{"compound": "RbLi2ErCl6", "space_group": "P312", "method": "r²SCAN+rVV10", "crystal density [g/cm3]": 2.83, "energy relative to competing phases [meV per atom]": 31}
{"compound": "ordered In2Ga2Ge0.5Si0.5Te4", "space_group": "P-4", "method": "r²SCAN+rVV10", "crystal density [g/cm3]": 5.47, "energy relative to competing phases [meV per atom]": 36, "cohesive energy [eV per atom]": 3.21}
{"compound": "Zr5ReOs4", "space_group": "P4/mmm", "system": "spin-restricted", "method": "DFT (r2SCAN)", "crystal density [g/cm3]": 13.25, "cohesive energy [eV per atom]": 7.35, "electronic density of states at the Fermi level N(EF) [per eV per atom]": 0.227}
{"compound": "La3RuON4", "space_group": "I4/mcm", "method": "r²SCAN+rVV10", "crystal density [g/cm3]": 7.27, "energy relative to competing phases [meV per atom]": 78, "cohesive energy [eV per atom]": 6.12, "electronic density of states at the Fermi level N(EF) [per eV per atom]": 0.40}
{"compound": "Li4MoO5", "space_group": "P-1", "method": "DFT (r2SCAN)", "crystal density [g/cm3]": 3.85, "energy relative to competing phases [meV per atom]": 11, "cohesive energy [eV per atom]": 4.90}
{"compound": "AgCdBeInTe4", "space_group": "I-4", "method": "DFT (r2SCAN)", "crystal density [g/cm3]": 5.72, "energy relative to competing phases [meV per atom]": 31, "cohesive energy [eV per atom]": 2.82}
{"compound": "Cu2NiSiO4", "space_group": "P2/m", "method": "r²SCAN+U", "crystal density [g/cm3]": 5.73, "energy relative to competing phases [meV per atom]": 62}
{"compound": "TiTaNb2C2N2", "space_group": "R-3m", "method": "DFT (r2SCAN)", "crystal density [g/cm3]": 8.91, "cohesive energy [eV per atom]": 7.31, "electronic density of states at the Fermi level N(EF) [per eV per atom]": 0.399}